DFT results

When Ta substituting for Mo in WMoO6 [P4mm] (1 in 4) is calculated with PET-MAD-S 1.6 (machine-learned potential), the ΔE_sub is -1.88 eV.
When Sb_Ge (site 1 of 2) in ordered Si0.5Ge0.5 [P63mc, #186] (1 out of 16) is calculated with DFT-LDA (remark: doubtful: it includes the strain energy of another functional's geometry), the ΔE_sub is 0.92 eV.
When As substituting for S (site 2 of 3) in Sn2S3Te [P3m1] (1 in 12) is calculated with PBEsol+D3 (remark: doubtful: it includes the strain energy of another functional's geometry), the ΔE_sub is 1.35 eV.
When Ge_Al in wurtzite AlN [P63mc, #186] (doped at 1 in 36, biaxially strained by +2.4% in the (0001) plane) is calculated with GGA-PBEsol, the ΔE_sub is 4.54 eV.
We ran r2SCAN meta-GGA on Cd_In (site 1 of 5) in Al1 As6 In5 [P3m1, #156] (1 out of 15) (remark: doubtful: it includes the strain energy of another functional's geometry) and found that its ΔE_sub is 1.00 eV.
When Zn_In in ordered In0.5Al0.5P0.5As0.5 [R3m, #160] (1 out of 7) is calculated with revTPSS (remark: doubtful: it includes the strain energy of another functional's geometry), the ΔE_sub is 0.74 eV.
When As substituting for C (site 1 of 3) in 6H-SiC [P63mc] (1 in 24) is calculated with GGA-PBE (remark: doubtful: it includes the strain energy of another functional's geometry), the ΔE_sub is 4.21 eV.
We ran MACE-MPA-0 (machine-learned potential) on Cd_Cu (next to 3 Ag and 8 Al) in Ag1 Al6 Co1 Cu2 [P3m1, #156] (1 out of 6) and found that its ΔE_sub is 1.68 eV.
When As_S (next to 1 Hg and 3 Mg) in ordered Mg0.5Hg0.5S [R3m, #160] (1 out of 14) is calculated with PET-OMat-S (machine-learned potential), the ΔE_sub is 2.48 eV.
When Ga substituting for Si (next to 1 Mo, 3 Nb, 9 Si and 1 Ti) in TiNb2MoSi8 [C222] (1 in 16) is calculated with rev-vdW-DF2 (remark: doubtful: it includes the strain energy of another functional's geometry), the ΔE_sub is 0.20 eV.
We ran r2SCAN meta-GGA on Sb_Se in a sheet of ordered InSe0.5S0.5 (1 out of 8) (remark: doubtful: it includes the strain energy of another functional's geometry) and found that its ΔE_sub is 2.24 eV.
We ran vdW-DF-cx on Ca_Ba in CaC2-type BaO2 (1 out of 8) (remark: doubtful: it includes the strain energy of another functional's geometry) and found that its ΔE_sub is 0.24 eV.
We ran r2SCAN meta-GGA on N_Ge in Ge1 Si5 [P2/m, #10] (1 out of 4) (remark: doubtful: it includes the strain energy of another functional's geometry) and found that its ΔE_sub is 1.16 eV.
When Br_Se in S1 Se1 Si1 [Pban, #50] (1 out of 16) is calculated with r2SCAN+D3(BJ) (remark: doubtful: it includes the strain energy of another functional's geometry), the ΔE_sub is 0.84 eV.
We ran GGA-PBEsol on N substituting for S in NbSnS2 [P63/mmc] (1 in 16) and found that its ΔE_sub is 1.32 eV.
When Sb substituting for Se in MoSeTe [P-6m2] (1 in 8) is calculated with DFT-LDA (remark: doubtful: it includes the strain energy of another functional's geometry), the ΔE_sub is 1.63 eV.
We ran GGA-PBEsol on Cl_O (site 1 of 3) in ordered Mg0.4Zn0.6O [C2/m, #12] (1 out of 15) (remark: doubtful: it includes the strain energy of another functional's geometry) and found that its ΔE_sub is 4.33 eV.
We ran WC on Sb_Te in ordered GeTe0.25Se0.75 [R3m, #160] (1 out of 4) (remark: doubtful: it includes the strain energy of another functional's geometry) and found that its ΔE_sub is 0.72 eV.
We ran GGA-PBEsol on P substituting for O in CuO [P42/mmc] (1 in 16) and found that its ΔE_sub is 2.09 eV.
We ran GGA-PBEsol on Al substituting for Ge in GeSi7 [R3m] (1 in 4) and found that its ΔE_sub is 0.91 eV.
We ran r2SCAN+rVV10 on Mg_Ti (site 1 of 2) in ordered Hf0.5Ti0.5Si1.5Ge0.5 [Cm, #8] (1 out of 4) (remark: doubtful: it includes the strain energy of another functional's geometry) and found that its ΔE_sub is 2.60 eV.
We ran SevenNet-0 (machine-learned potential) on I substituting for Se (site 2 of 3) in Pb4SnSe5 [R-3m] (1 in 20) and found that its ΔE_sub is -0.03 eV.
When Si substituting for Al in RbKAl2F8 [Cmmm] (1 in 4) is calculated with PET-OMat-S (machine-learned potential), the ΔE_sub is 5.08 eV.
We ran r2SCAN meta-GGA on Sn_Sb in tetragonal Mn2Sb [P4/nmm, #129] (1 out of 8) (remark: not the ground state; doubtful: two programs disagree under PBEsol) and found that its ΔE_sub is 0.29 eV.
When Hf_Y in M'-type YTaO4 (1 out of 4) is calculated with GGA-PBE (remark: doubtful: it includes the strain energy of another functional's geometry), the ΔE_sub is 2.53 eV.
We ran rev-vdW-DF2 on In_Si (next to 5 Si and 5 W) in ordered W0.75Mo0.25Si2 [Pmmm, #47] (1 out of 16) (remark: doubtful: it includes the strain energy of another functional's geometry) and found that its ΔE_sub is 2.44 eV.
When P substituting for Se in WSeTe [P-6m2] (1 in 8) is calculated with rev-vdW-DF2, the ΔE_sub is 0.94 eV.
We ran PBE+D3(BJ) on Sb_Te in ordered InTe0.25Se0.5S0.25 [P3m1, #156] (1 out of 4) and found that its ΔE_sub is 1.17 eV.
We ran GGA-PBE on Pt substituting for Os in Os [P63/mmc] (1 in 36) and found that its ΔE_sub is 0.35 eV.
We ran GGA-PBEsol on B_Si (site 2 of 4) in Ge1 Si1 Sn1 [P3m1, #156] (1 out of 12) (remark: doubtful) and found that its ΔE_sub is 1.30 eV.
When Cd substituting for Ga (site 2 of 3) in Ga3AlO6 [R3] (1 in 12) is calculated with GGA-PBEsol, the ΔE_sub is 4.41 eV.
We ran GGA-PBE on Se_S in Ca1 S1 [F-43m, #216] (1 out of 16) and found that its ΔE_sub is 0.26 eV.